We ran HSE06 hybrid DFT on substitutional In complexed with interstitial F (In_Ge–F_i) in germanium (Ge) (measured lattice, 0 charge state, C1 (approximately Cs) symmetry) (remark: the cell may be too small) and found that its bond length F-Ge (at the defect, 64-site cell, one k-point) is 1.839 Å.